Simulation summary

AlH(CH₃)Cl on the Al/Sc-terminated (111) surface of Al₃Sc
functional: optB88-vdW//rev-vdW-DF2
remark: the same calculation in rev-vdW-DF2 missed its lab check on binding energies; some starts fell apart, so it may be short-lived
adsorption free energy in the harmonic approximation at 200 °C and 10 Pa: -0.40 eV
adsorption free energy in the harmonic approximation at 300 °C and 10 Pa: -0.14 eV
adsorption free energy in the harmonic approximation at 400 °C and 10 Pa: 0.12 eV

SiF₃N(CH₃)₂ on Si-terminated hexagonal MoSi₂(10-11)
functional: optB88-vdW//rev-vdW-DF2
remark: the same calculation in rev-vdW-DF2 missed its lab check on binding energies
adsorption free energy in the harmonic approximation at 200 °C and 10 Pa: 0.65 eV
adsorption free energy in the harmonic approximation at 300 °C and 10 Pa: 0.91 eV
adsorption free energy in the harmonic approximation at 400 °C and 10 Pa: 1.16 eV

Br adatom on Si-terminated Mo₅Si₃(110)
functional: r2SCAN+rVV10//rev-vdW-DF2
remark: the same calculation in rev-vdW-DF2 missed its lab check on binding energies
adsorption free energy in the harmonic approximation at 200 °C and 10 Pa: -2.55 eV
adsorption free energy in the harmonic approximation at 300 °C and 10 Pa: -2.35 eV
adsorption free energy in the harmonic approximation at 400 °C and 10 Pa: -2.14 eV

HN(CH3)2 adsorbed on Co/Si-terminated CoSi2(110)
functional: r2SCAN+rVV10//rev-vdW-DF2
remark: the same calculation in rev-vdW-DF2 missed its lab check on binding energies
adsorption free energy in the harmonic approximation at 200 °C and 10 Pa: -0.03 eV
adsorption free energy in the harmonic approximation at 300 °C and 10 Pa: 0.23 eV
adsorption free energy in the harmonic approximation at 400 °C and 10 Pa: 0.48 eV